Computed values

formula & system & theory & remark & result \\
\hline
bare Co(0001) surface & reaction AlMe2(OiPr) → AlCH3* + CH3* + C3H7O* (in which further bonds part too; AlMe2(OiPr) = isopropoxodimethylaluminium), simulation cell cross-section 0.84 nm² & rev-vdW-DF2//r2SCAN+rVV10 & r2SCAN+rVV10 missed its lab check on barriers; a higher saddle may lie on the way; a lower path may exist; other bonds change too & barrier height measured from the adsorbed state 0.71 eV; apparent barrier (transition state vs. separated reactants) -0.84 eV; largest barrier from a minimum on the path itself 0.89 eV \\
pristine TiC(100) & reaction BuSH → SBu* + H* (by S-H scission; BuSH = butanethiol), simulation cell cross-section 1.21 nm² & r2SCAN+rVV10 & this method missed its lab check on barriers & barrier height measured from the adsorbed state 0.32 eV; apparent barrier (transition state vs. separated reactants) -0.71 eV \\
α-cristobalite SiO2(101) surface with a single-silanol density of 4.9 nm⁻² & reaction O-SiMe2(NMe2)* → O-SiHMe2* + MeN=CH2 (β-hydride elimination; following O-H* + SiMe2(NMe2)2 → O-SiMe2(NMe2)* + HNMe2; the grafted Si is bonded to one O of the surface), periodic surface cell, 1.63 nm² & rev-vdW-DF2//r2SCAN+rVV10 & not checked against measurements & reaction barrier 3.45 eV; E_b,rev referenced to the adsorbed products 1.42 eV \\
clean GaAs (110) & reaction Mg (adatom) + Ga (top layer) → Mg (top layer) + Ga (adatom) (an adatom's exchange into the top layer), periodic surface cell, 1.35 nm² & HSE06-D3(BJ)//r2SCAN+rVV10 & not checked against measurements & reaction barrier 1.13 eV; activation energy of the reverse reaction 0.94 eV \\
fluorinated monoclinic ZrO2(-111), with 18.0 F per nm² & etch step *ZrF5 + HCl(g) → *ZrF5-Cl + H (on 1 O) (HCl splitting its H-Cl bond), supercell cross-section 1.33 nm² & r2SCAN+rVV10 & not checked against measurements; a lower path may exist; a surface atom is also pulled from its site; the surface is metastable, as it has a lower form & barrier height ΔE‡ above the adsorbed pre-reaction complex 1.53 eV; E(TS) − E(separated reactants) 1.15 eV; effective barrier (largest energy rise from an earlier to a later state along the pathway) 1.53 eV \\
H/Si(111) at a coverage of one H on every top-layer Si atom & etch step (*Si)SiHCl2 + HF(g) + H2O(g) → *SiH + H2O(g) + SiHCl2F(g) (HF breaking the last Si-Si back bond, with H2O as the proton's relay), supercell cross-section 1.15 nm² & HSE06-D3(BJ)//r2SCAN+rVV10 with a ωB97M-V cluster correction & r2SCAN+rVV10 missed its lab check on barriers; a lower path may exist & barrier height ΔE‡ above the adsorbed pre-reaction complex 2.19 eV; E(TS) − E(separated reactants) 1.47 eV; reverse activation barrier with respect to the adsorbed final state 3.04 eV \\
GaN (10-10) surface, otherwise clean & reaction NH2* → NH* + H* (decomposition of an adsorbed fragment; the group's H moves to a surface N atom that is three or more bonds from its site, and its N atom bonds to a surface Ga atom that is two bonds from its site) at two bonded surface atoms (Ga-NH2 and N-H), periodic surface cell, 1.32 nm² & HSE06-D3(BJ)//r2SCAN+rVV10 & r2SCAN+rVV10 missed its lab check on barriers & transition-state energy relative to an intermediate 1.55 eV; activation energy of the reverse reaction 1.16 eV \\
hydroxyl-terminated α-Al2O3(0001), 15.3 bridging OH per nm² & reaction O-H* + O-InMe2* → (O)2InMe* + CH4 (later ligand exchange; following O-H* + InMe3 → O-InMe2* + CH4; the grafted In is bonded to one O and one OH of the surface), periodic surface cell, 1.37 nm² & HSE06-D3(BJ)//r2SCAN+rVV10 & r2SCAN+rVV10 missed its lab check on barriers & reaction barrier 0.96 eV; E_b,rev referenced to the adsorbed products 1.59 eV \\
amorphous HfO2 surface bearing 6.7 OH groups per nm² & reaction OH* + BuPO3H2 → O2P(OH)Bu* + H2O (BuPO3H2 = butylphosphonic acid), simulation cell cross-section 1.19 nm² & HSE06-D3(BJ)//r2SCAN+rVV10 & r2SCAN+rVV10 missed its lab check on barriers; a higher saddle may lie on the way; a lower path may exist; one patch of a glass that a learned potential made & barrier height measured from the adsorbed state 0.15 eV; apparent barrier (transition state vs. separated reactants) -2.18 eV; largest barrier from a minimum on the path itself 0.29 eV \\
amorphous Si3N4 with 4.3 NH2 and 4.3 NH per nm² & reaction Ru(PhEt)(Et-chd) → Ru(PhEt)* + Et-chd (Ru(PhEt)(Et-chd) = (1-ethyl-1,4-cyclohexadiene)(ethylbenzene)ruthenium) at a full inhibitor layer of acetic acid (bound by AcOH + NH2* → C2H3O2* + NH3; 4.3 per nm²), less one molecule per cell,, 1.16 nm² cell & r2SCAN+rVV10 & not checked against measurements; crowded by its periodic images; from a constrained structure, not a true saddle; its edge-sharing tetrahedra may be unusually reactive; one patch of a glass that a learned potential made; the slab has a lower form & barrier height measured from the adsorbed state 1.95 eV \\
otherwise hydrogen-terminated Si(001) 2x1 surface & reaction Si3H8(g) → Si2H5* + SiH3* (dissociative adsorption) at neighbouring atoms of two dimers in one row (bare Ge and bare Ge), periodic surface cell, 2.36 nm² & r2SCAN+rVV10 & this method missed its lab check on barriers & ΔE‡ (from the adsorbed state) 0.24 eV; apparent activation energy (TS relative to the separated reactants) -0.30 eV; activation energy of the reverse reaction 2.09 eV; overall reaction barrier, maximum energy rise from any state to a subsequent state 0.24 eV \\
bare Cu(111) surface & reaction HexSH → SH* + C6H13* (HexSH = hexanethiol), simulation cell cross-section 0.88 nm² & r2SCAN+rVV10 & this method missed its lab check on barriers; crowded by its periodic images & barrier height measured from the adsorbed state 0.94 eV; apparent barrier (transition state vs. separated reactants) -0.45 eV \\
Mo(110) whose terrace holds 8.0 F atoms per nm² & etch step *MoF4 + *F → MoF5(g) (the Mo is an adatom, and takes F from the terrace), 1.12 nm^2 surface supercell & rev-vdW-DF2//r2SCAN+rVV10 & not checked against measurements; a higher saddle may lie on the way; its electronic state is in doubt & activation energy E_a 0.57 eV \\
bare TiN(100) & reaction SiMe2(tBu)(NMe2) → SiMe2(tBu)* + NMe2* (SiMe2(tBu)(NMe2) = (tert-butyl)(dimethylamino)dimethylsilane), 1.16 nm² cell & rev-vdW-DF2//r2SCAN+rVV10 & r2SCAN+rVV10 missed its lab check on barriers & barrier height measured from the adsorbed state 1.67 eV; apparent barrier (transition state vs. separated reactants) 0.81 eV \\
clean C54-TiSi2(001) & reaction Mo(NMe2)4 → Mo(NMe2)3* + NMe2* (Mo(NMe2)4 = tetrakis(dimethylamido)molybdenum), simulation cell cross-section 1.57 nm² & r2SCAN+rVV10 & this method missed its lab check on barriers; other bonds change too; the slab has a lower form & barrier height measured from the adsorbed state 0.95 eV; apparent barrier (transition state vs. separated reactants) -3.59 eV \\
Ge(001)-(2×1)-Cl surface & reaction GeH4(g) + Cl* → H* + GeH3Cl(g) (exchange with a surface group; the two bonds swap partners) at a surface Ge atom, periodic surface cell, 2.56 nm² & ωB97M-V//r2SCAN+rVV10 & not checked against measurements & ΔE‡ (from the adsorbed state) 1.27 eV; apparent activation energy (TS relative to the separated reactants) 1.11 eV; E_b,rev referenced to the adsorbed products 1.52 eV; max(E_j − E_i) over all states i and later states j of the reaction path, including the desorbed state 1.27 eV \\